First-principles data

formula  symmetry  system  functional  remark  result
Mn2Rh3Ge  P-3m1  (11-20) surface, 6.4 Å film  r²SCAN  -  magnetic moment per atom 1.60 μ_B/atom
MgMn5O8  I-4m2  -  B3PW91  not the ground state  calculated widest band gap in the vicinity of the Fermi level 2.405 eV; calculated energy of the lowest unoccupied state relative to the highest occupied state 2.405 eV; largest on-site spin moment 4.495 Bohr magnetons
Au2Sn3  #194  -  HSE06  doubtful  electronic density of states near the Fermi level (within about 0.4 eV) 0.345 states/eV per atom
CaMg8Al4  C2/m  neutral O interstitial, 26-atom cell, from the pure elements  SevenNet-0 (machine-learned potential)  -  defect formation energy -4.42 eV
Pd6SnSb2  #189  neutral antisite Sb on the Pd sublattice (12-fold site), 27-atom supercell, elemental reference states  PBEsol  doubtful  defect formation energy 2.65 eV
CdZn2SSe2  #119  -  r2SCAN+D4  -  electron effective mass 0.14 m₀
V2CS2  #166  Bi-on-S substitution, 1/14 substitution  HSE06+D3(BJ)  -  electronic density of states near the Fermi level (within about 0.4 eV) 0.274 states/eV per atom
Ti6FeIn2  #189  -  HSE03  -  electronic density of states near the Fermi level (within about 0.4 eV) 0.845 states/eV per atom